| compound | space group | system | functional | remark | r_min(H–Zr), charge state q = -2 [Å] | off-center displacement of H (charge state -2) [Å] | r_min(H–Zr), charge state q = -3 [Å] | off-center displacement of H (charge state -3) [Å] |
|---|---|---|---|---|---|---|---|---|
| ordered Hf0.5Zr0.5O2 | P21 | H-for-O substitution, ordered alloy, Wyckoff position 2a, neighbors: 2 Zr + 1 Hf + 1 O, mean distance 2.21 Å | DD-RSH-CAM | this charge state isn't settled | 1.99 | 0.48 | 1.88 | 0.74 |